SevenNet-0 (machine-learned potential) predicts that ordered MgS0.25Se0.75 in No. 6 (uniaxially strained by -2.4% along [001]) has a cell volume per atom of 25.8 Å^3/atom.
DFT (LDA) predicts that lead tin sulfide (Pb3SnS4) in No. 123 has a cell volume per atom of 24.1 Å^3/atom.